DFT results

When the reaction B-N + H2 → B-H + H-N of one molecule with one B-N bond in a-BN (sp²) (attack at the B of one BN3 unit, 1.44 Å bond taken as typical, leaving N shared by 3 B at 110° and 119° to this bond) is calculated with r2SCAN+rVV10 (remark: the glass is a bond-switching model; other bonds change too), the change in zero-point energy from the isolated gas molecule and empty glass to the transition state is 0.18 eV.
When N_i in diamond cubic elemental silicon (charge 0, spin 1/2, about Cs symmetry, nucleus: N with 3 Si at 1.73 to 1.78 Å, part of the defect, 1.73 Å from the atom with the most spin) is calculated with DD-PBE0 on HSE06 geometries (remark: rough, as it's sensitive to the k-mesh), the isotropic part of the nitrogen-14 hyperfine tensor is 4.67 MHz and the dipolar hyperfine coupling T of ¹⁴N (A∥ = A_iso + 2T) is 0.91 MHz.
We ran HSE06-D3//r2SCAN+rVV10 on GaEt3 adsorbed on fluorinated α-Al2O3(0001), with 15.3 bridging F per nm² (adsorbed without dissociation, 0.73/nm²) (remark: not checked against measurements) and found that its electronic adsorption energy ΔE_ads, exothermic negative is -0.70 eV.
When an O atom (bonded to 1 In, 2 Ga and 1 Zn; 2.95 Å from the defect) at interstitial H (charge +1; as a hydroxyl; nearest metals Ga at 2.4 Å, Zn at 2.4 Å, Zn at 2.5 Å, Zn at 2.8 Å and Ga at 2.9 Å) in amorphous InGaZnO4 is calculated with LAK on r2SCAN geometries (remark: such values missed their lab check; a learned potential made the glass), the ¹⁷O quadrupolar coupling constant C_Q is 2.36 MHz.
We ran r2SCAN on HSE06 geometries on a vacancy of Ge next to a vacancy of Ge in diamond-cubic Ge (Fd-3m) (at the measured lattice, charge -3, spin 1/2, about C1 symmetry, nucleus: Ge with 3 Ge at 2.49 to 2.53 Å, 4.29 Å from the atom with the most spin) (remark: probably depends on the cell's size; sensitive to the k-mesh; rough, as it's sensitive to the k-mesh; the isotropic part lacks core polarization) and found that its isotropic component of the germanium-73 hyperfine tensor is 13.4 MHz and its anisotropic ⁷³Ge hyperfine coupling constant b (A∥ = a + 2b) is 0.63 MHz.
We ran transition-state theory on HSE06-D3(BJ)//r2SCAN+rVV10 on (benzene)(1,3-cyclohexadiene)ruthenium adsorbed on a full inhibitor layer of (dimethylamino)trimethylsilane (bound by SiMe3(NMe2) + H* → SiC3H9* + C2H7N; 2.8 per nm²) on OH-terminated amorphous SiO2 (4.1 OH nm⁻²) (A = 1.45 nm², P = 10 Pa) (remark: not checked against measurements; one patch of a glass that a learned potential made; the slab has a lower form; with estimated vibrations) and found that its log10 θ_eq of the intact molecule at 250 °C, neglecting reactions is -8.3.
We ran binary-encounter-Bethe (BEB) theory on Hartree-Fock orbitals with an ωB97M-V threshold on gaseous CoI2 (name: cobalt diiodide) (remark: not checked against measurements; Hartree-Fock's electronic state may differ from DFT's) and found that its Maxwellian electron-impact ionization rate coefficient at T_e = 2 eV is 6.3e-16 m³/s, its Maxwellian electron-impact ionization rate coefficient at T_e = 3 eV is 4.8e-15 m³/s, its Maxwellian electron-impact ionization rate coefficient at T_e = 5 eV is 2.7e-14 m³/s and its Maxwellian electron-impact ionization rate coefficient at T_e = 10 eV is 1.2e-13 m³/s.
We ran r2SCAN+rVV10 on an isolated slab with 6 metal-atom layers built from bulk ferroelectric Pca21 HfO2 in the (001) orientation (polar axis [001], 1 HF added to each side of the 26 Å² surface cell, positive and negative refer to the as-cut polarization) (remark: not checked against measurements) and found that its parent-crystal ΔE vs. bulk monoclinic (P21/c) is 44.8 meV per cation.
When Pd_Zr in zirconium(IV) oxide (ZrO2) (P42/nmc) is calculated with HSE (remark: a further charge may be stable), the most positive stable charge is 6 e and the lowest thermodynamically stable charge state is -4 e.
We ran rev-vdW-DF2 on adsorbed CH3CH2O on Mo(110) (remark: this method missed its lab check) and found that its formation energy referenced to gas-phase CH4, H2O and H2 is -0.16 eV.
When Cu-vacancy-assisted migration of Cu-site Ge in fcc copper (path: the lowest for long-range travel) is calculated with RPBE, the migration energy barrier is 0.69 eV.
We ran vdW-DF2 on NH adsorbate on the clean (111) surface of iridium (adsorbed without dissociation, 0.98/nm²) and found that its shortest N-Ir bond length between adsorbate and surface is 2.06 angstrom.
We ran r²SCAN on a Zn atom (bonded to 5 O; 3.70 Å from the defect) at an O vacancy holding one H (charge -1; as H on metal; the missing O was bonded to 1 In and 3 Zn; nearest metals Zn at 1.5 Å, Zn at 1.7 Å, Zn at 1.8 Å, Zn at 2.6 Å and Zn at 2.9 Å) in indium zinc oxide (amorphous, 1 In per 3 Zn) (remark: such values missed their lab check; a learned potential made the glass; metals trap two of the electrons, and in HSE06 such forms are almost never as stable as charge +1) and found that its nuclear quadrupole coupling constant C_Q of ⁶⁷Zn is 18.0 MHz and its EFG tensor asymmetry is 0.64.
We ran r²SCAN on the nonpolar orthorhombic Pbcn polymorph of Hf0.25Zr0.75O2 (relaxed lattice parameters and positions (zero stress), one Zr24Hf8O64 SQS, no configurational averaging) (remark: not checked against measurements) and found that its energy referenced to the polar Pca21 structure is 59.0 meV per formula unit.
When a pair of neutral Ag and Sb atoms in vacuum (lowest-energy electronic state found) is calculated with scalar-relativistic r2SCAN, the E(HOMO) at a distance of 0.8 Å is -6.22 eV, the E(HOMO) at a distance of 0.9 Å is -6.27 eV, the E(HOMO) at a distance of 1 Å is -6.77 eV, the E(HOMO) at a distance of 1.1 Å is -5.71 eV, the E(HOMO) at a distance of 1.2 Å is -5.21 eV and the E(HOMO) at a distance of 1.3 Å is -4.87 eV.
We ran a mean-field microkinetic model on rev-vdW-DF2 (worse than guessing on published processes) on thermal ALD of Al3Ti on Al-terminated Al3Ti(110) from Ti(N(CH3)2)3Cp, then Al(CH3)2Cl, then H2 (doses: 10 Pa for 2 s then 100 Pa for 10 s then 100 Pa for 10 s, with 5 s purges) (remark: this model missed its lab check; the model has no sink for the precursor's carbon, so any that stays limits growth; saturation is unsure, as dense layers rebuild the surface; no growth of Al3Ti, with solid AlN favoured; that may be false, as this functional puts deposition too far uphill; the co-reactant alone keeps depositing its own metal) and found that its net Al growth per cycle at 300 °C is 0.00 atoms/nm² and its net Ti growth per cycle at 300 °C is 0.00 atoms/nm².